monoclinic La$_2$PtGe (P2$_1$/m)
functional: r²SCAN
ΔH$_f$: -1.09 eV per atom

orthorhombic Hf$_4$TiRh$_3$ (Pmmm)
functional: r²SCAN
ΔH$_f$: -0.67 eV per atom